Calculated properties

Task: estimate the HSE06 result for the (10-10) surface plane of Y3NiCu2Al3 [No. 189] (12.0 Å thick layer).
Answer: DOS near E_F (about ±0.2 eV) 0.674 states/eV per atom

Q: What does HSE06 give for RuPt3 [No. 123] (remark: doubtful)?
A: The DOS near E_F (about ±0.2 eV) is 0.851 states/eV per atom.

Task: estimate the HSE06 result for the Zn_Ga^0 defect (next to 2 N) in Zn3Ga2Si3N8 [No. 35] (vs. pure elements, 32 atoms/cell) (remark: doubtful: it includes the strain energy of another functional's geometry).
Answer: defect formation energy 1.83 eV

Q: What does r2SCAN give for the Sb_Sr^0 defect in SrSbO2Cl [No. 63] (30-site supercell)?
A: The total magnetization of the cell is 0.999 μ_B and the maximum site-projected spin moment is 0.300 μ_B.

Task: estimate the SOGGA11 result for Ti12SnPb3 [Imm2].
Answer: DOS near E_F (about ±0.4 eV) 1.243 states/eV per atom

Q: What does r2SCAN give for the (11-20) surface of RbBS2 [R-3c] (7.9 Å film)?
A: The surface energy is 0.24 J/m^2.

Q: What does HSE06 give for Sr2GeF8 [No. 12]?
A: The a is 9.904 angstrom, the b is 7.529 angstrom, the lattice parameter c is 4.699 angstrom, the theoretical density is 4.020 g/cm3, the mean distance to the closest neighbouring atom is 2.016 angstrom and the mean bond length at the Ge site for 6-fold coordination is 1.808 angstrom.

Q: What does r2SCAN give for HfNi4Al3 [No. 123]?
A: The DOS near E_F (about ±0.4 eV) is 0.503 states/eV per atom.